r2SCAN+rVV10 run on C13H19NO3 (P2_1) finished: shear modulus = 7.7 GPa, Young's modulus = 19.6 GPa, Poisson ratio = 0.27, density = 1.38 g/cm³, hydrostatic bulk modulus = 13.6 GPa, universal anisotropy index = 0.98